First-principles data

When SSeZn₂ (R3m) (+0.8% uniaxial strain along [0001]) is calculated with DFT-PBE, the strain energy per atom is 0.427 meV/atom and the uniaxial normal stress (compression negative) is 0.715 GPa.
When NiCu (Pmmn) (+0.75% biaxial strain in the (001) plane) is calculated with MACE-MPA-0 (machine-learned potential), the strain energy per atom is 1.054 meV/atom and the average in-plane stress (tensile positive) is 1.954 GPa.
When cubic boron monophosphide (-1.5% uniaxial strain along [111]) is calculated with PBE+D3(BJ), the strain energy per atom is 3.539 meV/atom and the uniaxial normal stress (compression negative) is -6.560 GPa.
When GaN (gallium mononitride) (-1% biaxial strain in the (0001) plane) is calculated with PET-MAD-S 1.6+D3(BJ) (machine-learned potential), the strain energy per atom is 3.179 meV/atom and the average in-plane stress (tensile positive) is -4.557 GPa.
When Al₃La₂O₉Y (Cmmm) (+0.8% biaxial strain in the (001) plane) is calculated with SevenNet-0 (machine-learned potential), the strain energy per atom is 1.476 meV/atom and the average in-plane stress (tensile positive) is 2.700 GPa.
When Co₂GeNi₂Si₃ (Pm) (-2% uniaxial strain along [001]) is calculated with GFN1-xTB (tight binding), the strain energy per atom is 1.797 meV/atom and the uniaxial normal stress (compression negative) is -2.055 GPa.
When Au3Ag5 (Pm) (+2% uniaxial strain along [100]) is calculated with SevenNet-l3i5 (machine-learned potential), the strain energy per atom is 1.346 meV/atom and the uniaxial normal stress (compression negative) is 1.181 GPa.
We ran PBE+D3 on Al₂PSb (P4̄m2) (+2.4% uniaxial strain along [100], other dimensions held) and found that its strain energy per atom is 5.144 meV/atom and its uniaxial normal stress (compression negative) is 2.768 GPa.
When S₃Sb₄Te₃ (C2/m) (+2% biaxial strain in the (001) plane) is calculated with r²SCAN+D4, the strain energy per atom is 3.981 meV/atom and the average in-plane stress (tensile positive) is 1.033 GPa.
When AlCu (P2₁/m) (-1% biaxial strain in the (010) plane) is calculated with DFT-PBEsol (remark: doubtful), the strain energy per atom is 1.973 meV/atom.
When BCSi₄Ti₁₂ (P6̄2m) (-1.6% biaxial strain in the (0001) plane) is calculated with SevenNet-l3i5 (machine-learned potential), the strain energy per atom is 5.800 meV/atom and the average in-plane stress (tensile positive) is -4.043 GPa.
When an ultrathin sheet of MgS₂Sn (+2% uniaxial strain along a shortest lattice vector) is calculated with PET-OMAD-S (machine-learned potential), the strain energy per atom is 0.951 meV/atom and the uniaxial stress as force per unit width (positive for tension) is 0.484 N/m.
We ran GFN1-xTB (tight binding) on HfO₈Ti₃ (C222) (-1.5% biaxial strain in the (100) plane) and found that its strain energy per atom is 2.956 meV/atom and its average in-plane stress (tensile positive) is -2.964 GPa.
We ran PET-OMat-S (machine-learned potential) on As₄GaIn₄P (R3m) (-2.4% uniaxial strain along [0001]) and found that its strain energy per atom is 4.479 meV/atom and its uniaxial normal stress (compression negative) is -2.161 GPa.
We ran SevenNet-0 (machine-learned potential) on Ag₂AlCu₂ (I4mm) (-0.8% biaxial strain in the (001) plane) and found that its strain energy per atom is 0.180 meV/atom and its average in-plane stress (tensile positive) is -0.256 GPa.
We ran rigid-ion Morse (force field) on GeO₈Si₃ (P3) (-0.5% biaxial strain in the (0001) plane) and found that its strain energy per atom is 0.373 meV/atom and its average in-plane stress (tensile positive) is -0.692 GPa.
When monoclinic dicopper tin trisulfide (-3% biaxial strain in the (001) plane, other dimensions held) is calculated with PW91, the strain energy per atom is 19.94 meV/atom and the average in-plane stress (tensile positive) is -5.444 GPa.
We ran PET-OMat-S+D3(BJ) (machine-learned potential) on Cs₂TiF₆ (cesium hexafluorotitanate(IV)) (P3̄m1) (+0.75% biaxial strain in the (0001) plane) and found that its strain energy per atom is 0.326 meV/atom and its average in-plane stress (tensile positive) is 0.370 GPa.
We ran MACE-MPA-0 (machine-learned potential) on AsFe₃P₂Rh₃ (Pm) (+2.25% uniaxial strain along [010]) and found that its strain energy per atom is 2.418 meV/atom and its uniaxial normal stress (compression negative) is 2.720 GPa.
We ran GFN1-xTB (tight binding) on GeSi₉Sn₆ (R3m) (-0.5% uniaxial strain along [11-20]) and found that its strain energy per atom is 0.008 meV/atom and its uniaxial normal stress (compression negative) is -0.118 GPa.
When wurtzite GeSi (P6₃mc) (+3% biaxial strain in the (0001) plane, other dimensions held) is calculated with PET-OMat-S (machine-learned potential), the strain energy per atom is 21.69 meV/atom and the average in-plane stress (tensile positive) is 4.917 GPa.
When an ultrathin sheet of S₄TaW (+4.5% biaxial strain in its plane) is calculated with PET-MAD-S 1.6 (machine-learned potential), the strain energy per atom is 54.41 meV/atom and the average in-plane stress (tensile positive) is 5.805 N/m.
When Hg₂Mg₃S₄Se (R3m) (+2% biaxial strain in the (0001) plane) is calculated with DFT-PBEsol, the strain energy per atom is 5.053 meV/atom and the average in-plane stress (tensile positive) is 1.677 GPa.
We ran GFN1-xTB (tight binding) on Ge₂PbSi₁₆Sn (Pm) (+4.5% biaxial strain in the (001) plane) and found that its strain energy per atom is 36.15 meV/atom and its average in-plane stress (tensile positive) is 4.857 GPa.
We ran optB88-vdW on an ultrathin sheet of Mo₂STe₃ (+1.2% biaxial strain in its plane) and found that its strain energy per atom is 3.592 meV/atom and its average in-plane stress (tensile positive) is 1.331 N/m.
When InS (C2/m) (+1% biaxial strain in the (010) plane) is calculated with CHGNet 0.3.0+D3(BJ) (machine-learned potential) (remark: doubtful: it relaxed to a cell whose proportions differ from the given one's by over 8%), the strain energy per atom is 0.529 meV/atom and the average in-plane stress (tensile positive) is 0.348 GPa.
When Ru2Ni2Cu (C2/m) (-2.4% biaxial strain in the (100) plane, other dimensions held) is calculated with MACE-MPA-0 (machine-learned potential), the strain energy per atom is 23.69 meV/atom and the average in-plane stress (tensile positive) is -13.72 GPa.
When AlIn₂PSb₂ (Cm) (-0.8% biaxial strain in the (001) plane) is calculated with PET-OMAD-S (machine-learned potential), the strain energy per atom is 0.895 meV/atom and the average in-plane stress (tensile positive) is -0.623 GPa.
We ran PET-MAD-S 1.6 (machine-learned potential) on GaInN₂ (P3m1) (+0.75% uniaxial strain along [1-100]) and found that its strain energy per atom is 0.399 meV/atom and its uniaxial normal stress (compression negative) is 1.390 GPa.
We ran CHGNet 0.3.0 (machine-learned potential) on AlBa₄FeNb₂O₁₂ (Amm2) (+3% uniaxial strain along [010]) (remark: doubtful) and found that its strain energy per atom is 6.311 meV/atom and its uniaxial normal stress (compression negative) is 5.079 GPa.
We ran CHGNet 0.3.0 (machine-learned potential) on Fe₃GeZr₂ (P6₃/mmc) (-3.6% biaxial strain in the (0001) plane) and found that its strain energy per atom is 22.68 meV/atom and its average in-plane stress (tensile positive) is -7.513 GPa.
When CuPt-ordered InGaAs2 (R3m) (+0.5% uniaxial strain along [0001]) is calculated with SevenNet-0+D3(BJ) (machine-learned potential), the strain energy per atom is 0.132 meV/atom and the uniaxial normal stress (compression negative) is 0.337 GPa.